[r2SCAN+rVV10] BaTe5 [Cmmm]: field gradient Vzz (Ba) = 6.83 ×10²¹ V/m², field gradient's asymmetry (Ba) = 0.96, quadrupole coupling size (Ba) = 39.0 MHz, highest NQR line (Ba) = 22.3 MHz
[r2SCAN shifted to the HSE06 gap] AgMgAsO4 [I-4]: onset of direct absorption at 1 per μm = 4.16 eV, calculated onset above band gap = 0.64 eV, onset of direct absorption at 10 per μm = 6.31 eV, direct absorption at 589 nm = 0.00 per μm, efficiency of an ideal solar cell 0.5 μm thick by direct absorption = 0.1 %